Calculations on the gas-phase ion-pair formation e⁻ + Co(NH2)(cod) → Co(NH2)⁻ + cod⁺ + e⁻ (cod: 1,5-cyclooctadiene) with ωB97M-V//ωB97X-D3(BJ) (remark: not checked against measurements) yield a minimum energy thermochemically required for the reaction at 0 K of 9.54 eV.
With DFT-HSE06, we obtain for S incorporated on the O sublattice (S(O)) in rutile SnO2 (net spin 1 μB at charge +1 and 0 μB at charge 0) (remark: one charge is never the lowest (negative U)) a ΔQ in the one-dimensional configuration coordinate diagram (+1/0) of 3.28 amu^½ Å and a maximum ionic displacement between the +1 and 0 charge states of 0.37 Å.